Computed values

Cs4HClBr2 (space group P2/m), I substituting for Br (site 2 of 2), 1 in 8 by r2SCAN → substitution energy 0.47 eV
monoclinic Ba2WO3F4 (space group Cc), H replacing F (H_F) (site 3 of 4), 1-in-16 replacement by PBEsol → substitution energy 5.04 eV
orthorhombic La2RhPt3Si4 (space group C222), Ca replacing La (Ca_La), 1-in-6 replacement by MACE-MPA-0 (machine-learned potential) → substitution energy 0.85 eV
monoclinic In5As3S3 (space group Pm), Cd replacing In (Cd_In) (next to 4 As), 1-in-15 replacement by LDA (remark: doubtful: it includes the strain energy of another functional's geometry) → substitution energy 0.85 eV
monoclinic MgCd2ZnO4 (space group C2/m), Cu replacing Cd (Cu_Cd), 1-in-8 replacement by PBEsol → substitution energy 1.63 eV
Rb3K2CuSb2 (space group R-3m), Ba substituting for Rb (next to 3 Cu, 4 K, 4 Rb and 3 Sb), 1 in 12 by HSE06 (remark: doubtful) → substitution energy 0.27 eV
orthorhombic SrGa2Al (space group Pnma), Si replacing Al (Si_Al), 1-in-8 replacement by MACE-MPA-0 (machine-learned potential) → substitution energy 0.33 eV
tetragonal SnGe3Si6 (space group I-4m2), Ga replacing Si (Ga_Si) (next to 2 Ge and 2 Si), 1-in-30 replacement by PBEsol (remark: doubtful) → substitution energy 0.13 eV
Sb2Se2Te (space group R-3m), Ga substituting for Sb, 1 in 26 by rVV10 → substitution energy -0.20 eV
orthorhombic Au13Ag3 (space group Amm2), Cu replacing Ag (Cu_Ag) (next to 2 Ag and 10 Au), 1-in-6 replacement by r2SCAN → substitution energy 0.26 eV
Zr3NiCu2Al3 (space group P31m), Ag substituting for Cu, 1 in 6 by PBEsol → substitution energy 0.61 eV
tetragonal In4GaN5 (space group I-4), Si replacing N (Si_N) (next to 4 In), 1-in-15 replacement by r2SCAN → substitution energy 3.64 eV